DFT results

TaNCl$_{2}$ (space group #12) was studied in r²SCAN+rVV10, where its bulk modulus equals 30 GPa.

Ag$_{7}$Zn$_{16}$In$_{2}$Al$_{7}$Te$_{32}$ (space group #8) (NM calculation) was studied in HSEsol, where its density equals 5.59 g/cm³.

Mg$_{2}$Cr$_{8}$Pd$_{9}$Pt$_{4}$Ag (space group #123) was studied in HSE06, where its calculated band gap equals 0.00 eV.

Bi$_{2}$O$_{5}$ (space group #15) was studied in r²SCAN+rVV10, where its volume equals 13.3 Å³ per atom.